First-principles data

formula & space group & system & theory & remark & work function [eV] \\
\hline
VFePtPd & I-4m2 & (100) face, 5.6 Å thick & PBEsol & doubtful & 4.63 \\